K8Li8Pb7AlF48 (space group #149); DFT (r2SCAN) (remark: the magnetic order is undecided); net magnetization 0.0 μ_B/atom
FeCo2Al2 (space group #139); DFT (r2SCAN); highest magnetic moment on any atom 3.19 Bohr magnetons; volume magnetization μ_0M 1.13 T; magnitude of the spin polarization at the Fermi level 98 %; min(E_non-FM) − E_FM 34 meV per magnetic atom